Calculated properties

Crystal & Space group & System & Theory & Remark & Result \\
\hline
4H-SiC & P63mc & Ca on C's site, 4H polytype, hexagonal (h) C site, charge -1, 1 unpaired electron, Ca relaxed off the site & r2SCAN + T-matrix & not checked against measurements; the defect's scattering is probably a little low; a weak resonance can come from the cell's size; leaves out scattering by the defect's spin or reorientation; rough, as an atom is too loosely held to be harmonic; its structure depends on the supercell's size & ν$_{res}$ for phonon scattering 2.0 THz \\
gas-phase dissociative ionization e⁻ + InMe(OiPr) → InMe⁺ + OiPr + 2 e⁻ & - & - & CCSD(T)//ωB97X-D3(BJ) & not checked against measurements & 0 K thermochemical limit for the reaction 9.39 eV \\
rhombohedral InGaZnO$_{4}$ (R3m) with Ta substituting for 25% of the Zn (3.1×10²¹ dopants per cm³) & - & crystal with Ga and Zn in separate layers, periodic array of neutral dopants, at the undoped r2SCAN lattice, site symmetry m, no spin-orbit coupling & HSE06 on r2SCAN geometries & not checked against measurements; another form is close in energy, and other methods may prefer it; the valence band edge is ill-defined & mean energy of the second-lowest majority-spin Ta d level in the conduction band (above the valence band edge) 5.47 eV; bottom of the second-lowest majority-spin Ta d level in the conduction band (above the valence band edge) 5.22 eV; top of the second-lowest majority-spin Ta d level in the conduction band (above the valence band edge) 5.66 eV; filling of the second-lowest majority-spin Ta d level in the conduction band 0.0 %; share on Ta of the second-lowest majority-spin Ta d level in the conduction band 51 % \\
gas-phase dissociative ionization e⁻ + MoF5(SMe) → MoF4(SMe)⁺ + F + 2 e⁻ & - & - & B2GP-PLYP-D3(BJ)//ωB97X-D3(BJ) & not checked against measurements & 0 K thermochemical limit for the reaction 12.30 eV \\
Al(CH$_{3}$CH(CH$_{2}$)CH$_{3}$)2(Me-amd) on Al/Co-terminated CoAl(110) & - & Me-amd: N,N'-dimethylacetamidinate & r2SCAN+rVV10//rev-vdW-DF2 & the same calculation in rev-vdW-DF2 missed its lab check; the program warned about an electronic state; the slab's lower magnetic state isn't used & adsorbate binding energy (negative = attractive) -2.41 eV; formation energy relative to Al(s), CH$_{4}$(g), NH$_{3}$(g) and H$_{2}$(g) 7.23 eV \\
BaOs$_{2}$P$_{2}$ & I4/mmm & r2SCAN structure & r2SCAN meta-GGA & - & average carrier speed at the Fermi level 5.24 ×10⁵ m/s \\
Ti$_{5}$Si$_{3}$ & P6$_{3}$/mcm & N-for-Si substitution & LAK + defect scattering theory & not checked against measurements; only the initial slope, as a whole at.% may add far less & direction-averaged residual resistivity per atomic percent in the dilute limit 29.0 μΩ cm per at.% \\
bare Cu(111) & - & ordered monolayer of the carboxylic acid C13H23F3O2 (R-COOH → RCOO* + ½ H2, R = 12,12,12-trifluorododecyl), 4.55 molecules per nm², 1 per cell & BEEF-vdW on rev-vdW-DF2 geometries & not checked against measurements & ΔE$_{rxn}$ per molecule (vs uncoated surface + gas, negative if favourable) -1.12 eV; substrate work function before coating 4.98 eV \\